DFT results

Formula, Symmetry, Case, Method, Remark, Result
the reaction SiBr3Cl* → SiBr2Cl* + Br* on Si-terminated TiSi(210) (axes b < c < a), -, -, harmonic transition-state theory on rev-vdW-DF2, this method missed its lab check on barriers; the saddle is mainly another motion than the bond's breaking, "decadic logarithm of the forward rate coefficient in s⁻¹ at 200 °C 10.3; decadic logarithm of the forward rate coefficient in s⁻¹ at 300 °C 10.7; decadic logarithm of the forward rate coefficient in s⁻¹ at 400 °C 11.0; common logarithm of the rate constant of the back reaction in s⁻¹ per site, at 300 °C and unit coverages -7.2; log10 of the probability of reaction per surface impingement from the gas at 300 °C -0.3"
adlayer of iPr-amd on Co/Si-terminated CoSi2(110), -, "1.62 nm² cell, iPr-amd: N,N'-diisopropylacetamidinate", rev-vdW-DF2, -, "WF at 0.6 per nm² 4.16 eV; mean net charge per adsorbate from Bader analysis, coverage 0.6 per nm² -0.66 e; WF at 1.2 per nm² 3.58 eV; mean net charge per adsorbate from Bader analysis, coverage 1.2 per nm² -0.71 e; WF at 1.9 per nm² 3.16 eV; mean net charge per adsorbate from Bader analysis, coverage 1.9 per nm² -1.01 e"
a-InGaZnO4 at a low density of 5.53 g/cm³, -, "O atom (neighbours Ga at 1.82 Å (which has 4 O), In at 2.13 Å (3 O), In at 2.20 Å (6 O); 2.95 Å from the defect) at an O vacancy holding one H (charge -1; as H on metal; the missing O was bonded to 2 In and 1 Zn; nearest metals Zn at 1.7 Å, In at 1.7 Å, In at 2.3 Å, Zn at 3.2 Å and In at 3.3 Å)", r2SCAN, "such values missed their lab check; a learned potential made the glass; metals trap two of the electrons, and in HSE06 such forms are almost never as stable as charge +1", C_Q(¹⁷O) 5.60 MHz; electric field gradient asymmetry parameter 0.33
"Pca2₁ ZrO2 with 12.5% Y on cation sites, compensated by vacancies on 3.12% of O sites", -, "σ = 0, Zr28Y4O62 SQS (one configuration), monodomain, direction 1 = longest axis, direction 3 = +P defined from the fluorite structure", r2SCAN, not checked against measurements; a more distorted form of the stress-free polar phase is lower, "piezoelectric coefficient d33 -1.2 pm/V; piezoelectric coefficient d31 -0.2 pm/V; piezoelectric coefficient d32 -2.8 pm/V; piezoelectric coefficient d15 -0.3 pm/V; piezoelectric coefficient d24 11.0 pm/V; substrate-clamped piezoelectric response d33,f along c -2.22 pm/V"
reaction SiH2(OH2)(g) + e⁻ → SiH2⁻(g) + H2O(g), -, -, ωB97M-V//ωB97X-D3(BJ), not checked against measurements, reaction threshold energy from thermochemistry at 0 K -0.39 eV
amorphous In-Ga-Zn-O (In:Ga:Zn = 5:1:3), -, "O atom (bonded to 4 In at 2.12 to 2.29 Å), pristine structure from quench run 4", HSE06 on r2SCAN geometries, such values missed their lab check; a learned potential made the glass, C_Q(¹⁷O) 4.31 MHz
gas-phase reaction Ru(C2H5)Cp(CO)2 + SiCl(OSiH3)3 → RuCpCl(CO)2 + Si(OSiH3)3(CH2CH3), -, second reactant: a molecular model of a chloride; surface modeled: silica, transition-state theory with Eckart tunneling on ωB97M-V//ωB97X-D3(BJ), not checked against measurements, "log10 per-collision reaction probability (HPL, 100 °C) -31.8; log10 per-collision reaction probability (HPL, 200 °C) -26.8; log10 per-collision reaction probability (HPL, 300 °C) -23.6; log10 per-collision reaction probability (HPL, 400 °C) -21.3"
amorphous In-Ga-Zn-O (In:Ga:Zn = 3:1:2), -, "O atom (neighbours Zn at 1.94 Å (which has 4 O), In at 2.08 Å (5 O), In at 2.13 Å (5 O); 2.63 Å from the defect) at an O vacancy holding two H (charge 0; as two H on metals; the missing O was bonded to 4 In; nearest metals In at 1.9 Å, In at 2.2 Å, In at 2.4 Å, In at 2.4 Å and Ga at 3.4 Å)", LAK on r2SCAN geometries, such values missed their lab check; a learned potential made the glass, C_Q(¹⁷O) 5.05 MHz; electric field gradient asymmetry parameter 0.36
bare NiAl(110), -, "Cl atom (in Cl3Si; bonded to Si; one of 2 alike) of reacted SiCl4 (split into Cl3Si (on Al and Ni) and Cl (on Al and Ni)), coverage 1.08 per nm²", r2SCAN ΔSCF on r2SCAN+rVV10 geometries, "its lab check passed, but had no case like this; other products may be lower", "binding energy of the Cl 2p3/2 photoemission line (zero at the Fermi level, calibrated using one measured line) 199.12 eV"
polar orthorhombic (Pca21) HfO2 with Lu on 3.12% of the cation sites and Nb on 3.12% of the cation sites, -, "zero external stress, single Hf30LuNbO64 SQS cell, concerted ferroelectric switching by O migration across the cation layers via Pbcm", r2SCAN+rVV10, this method missed its lab check; real films switch at far lower fields, "intrinsic switching field from the maximum slope of the energy path, forward 18.2 MV/cm; intrinsic coercive field for backward switching, from the steepest slope of the energy path 18.5 MV/cm"
zinc blende indium monophosphide, -, "phosphorus vacancy, charge +2, spin 1/2, about C3v symmetry, nucleus: P with 4 In at 2.51 to 2.59 Å, 2.51 Å from the atom with the most spin, mean of 6 alike", DD-PBE0 on HSE06 geometries, this charge is never the stable one; the isotropic part lacks core polarization, isotropic hfcc a(³¹P) 6.09 MHz; ³¹P anisotropic hyperfine coupling constant b (A∥ = a + 2b) 4.95 MHz
α-quartz silicon(IV) oxide, "P3221, trigonal", "substitutional carbon impurity at the oxygen site complexed with an interstitial hydrogen atom, μ_tot(q = +1) = 0 μB, μ_tot(q = 0) = 1 μB", DD-r2SCAN, "such barriers missed their lab check, and real ones can be far lower", "classical activation energy for hole capture at charge 0, from the CC diagram 0.87 eV; Marcus barrier height for hole trapping at the defect with charge 0 0.72 eV"